Task: estimate the r2SCAN result for a (100) slab of RuTi intermetallic (Pm-3m) (slab thickness 15.3 Å, stepped termination, in-plane cell 3.07 Å × 6.13 Å) (remark: r2SCAN probably overstates the clean faces' magnetism).
Answer: work function 3.61 eV

Q: What does r2SCAN+rVV10 give for sulfur adsorbed on Pt(111) at a coverage of 0.25 monolayer (remark: the program warned about an electronic state; the added element's arrangement is assumed)?
A: The work function is 5.18 eV.

Task: estimate the RPBE on rescaled PBEsol geometries result for the W(901) surface (Im-3m) (unreconstructed (100) vicinal) (remark: not checked against measurements).
Answer: work function 3.92 eV
As measured, W (Im-3m) has a work function of 4.3 eV (single crystal, cold field-emission tip).

Task: estimate the r2SCAN result for (111) cleavage with Ti replacing Ir atoms at the fracture plane in Ir (Fm-3m) (Γ_Ti = 3.91 nm⁻² (1 per 4 primitive 2D cells), cell charge q = 0, cut between atomic planes spaced by 2.22 Å, post-cleavage state with Ti on the geometry-optimized surface).
Answer: work function (of the face with Ti) 5.27 eV

Q: What does r2SCAN give for the Y(10-11) surface (P63/mmc) (slab t = 16.7 Å, (1×1) relaxed, layer spacing at cut d = 2.32 Å) (remark: a lower, probably false magnetic state was set aside)?
A: The work function is 3.17 eV.
In experiments on Y (hcp, P63/mmc), the work function is 3.1 eV (polycrystal).

Task: estimate the PBEsol result for the (11 -1 1) facet of Ni (Fm-3m) (unreconstructed (100) vicinal) (remark: not checked against measurements).
Answer: work function 4.97 eV

Q: What does r2SCAN+rVV10 on rescaled PBEsol geometries give for a (223) slab of titanium nitride TiN (Fm-3m) (bulk-terminated steps on Ti-terminated (111) terraces, most stable edge termination in PBEsol at chemical potentials midway between the elemental limits, lowest-coordinated atom N (CN = 3), N excess of 1.3 per step period versus bulk plus terraces) (remark: not checked against measurements; run without spin, though a magnetic state lies lower)?
A: The work function is 4.47 eV.
In experiments on TiN (Fm-3m), the work function is 3.75 eV.

Q: What does r2SCAN give for a (100) slab of NiGa intermetallic (Pm-3m) (slab thickness 17.3 Å, stepped termination, in-plane cell 4.07 Å × 4.07 Å) (remark: r2SCAN probably overstates the clean faces' magnetism)?
A: The work function is 4.17 eV.